We ran PBEsol on ZnNiLu₂ [Amm2] (remark: without LO-TO splitting) and found that its highest zone-center phonon frequency is 192 cm⁻¹.
We ran r²SCAN on Sn3Se2Te [C2/c] and found that its mean distance from the Sn site to its 6 nearest neighbours is 3.072 Å.